Computed values

Crystal & Functional & Interface energy per unit area [J/m^2] \\
\hline
Y2Au on In2AsP(110) & r²SCAN & -1.66 \\
Zr5Pb3 on SiGe(110) & r²SCAN & -0.20 \\
Pt3Zn on GaN(000-1) & r²SCAN & 0.85 \\
TiGe2 on CdS(0001) & r²SCAN & 0.23 \\
HfC/AlSb(001) & r²SCAN & 1.52 \\
Pt3Pb/Si(001) & r²SCAN & -3.15 \\
Ho/AlP(110) & r²SCAN & -1.18 \\
ScIr/InGaAs2(001) & r²SCAN & 0.43 \\
AuSn/GaP(001) & r²SCAN & 0.74 \\
PtGe2/SiGe(001) & r²SCAN & 0.90 \\
VIr3/InGaAs2(110) & r²SCAN & 1.23 \\
Nb5Si3/Si(111), with segregated Ba & r²SCAN & 1.13 \\
VB2/CdS(0001) & r²SCAN & 0.53 \\
Mo on InGaP2(001) & r²SCAN & 0.65 \\
HfGa3/AlGaN2(10-10) & r²SCAN & 0.95 \\
Pt7Cu/β-Ga2O3(100) & r²SCAN & 2.02 \\